Computed values

Calculations on the reaction MoOCl4* → MoOCl3* + Cl* on Mo(321) precovered with 7.2 Cl per nm² (1.11 nm² cell) with r2SCAN+rVV10//rev-vdW-DF2 (remark: the same calculation in rev-vdW-DF2 missed its lab check on clean surfaces' barriers; the saddle has no imaginary mode on a rigid slab; the layer rearranges into a higher form than its reference, and a lower one may exist; any barrier to entering the layer is left out) yield a transition-state energy relative to the gas-phase reactant of -3.33 eV.